DFT results

Formula; System; Theory; Remark; (-/0) CTL below the CBM [eV]; (2-/-) CTL below the CBM [eV]; (-/0) CTL above the VBM [eV]; (2-/-) CTL above the VBM [eV]
O_i in low-density a-InGaZnO4 (ρ = 4.75 g/cm³); site forming a peroxide in charge state 0, one O bonded to Zn (2.01 Å) and In (2.25 Å), the other to Ga (1.90 Å) and In (2.27 Å); DD-PBE0; "a learned potential made the glass; not checked against measurements, and a related check on crystals missed; a single hole may be bound too weakly; one site in one model; includes a lasting rearrangement of the glass; a lower form of another sort isn't counted"; 1.21; 1.96; 2.91; 2.16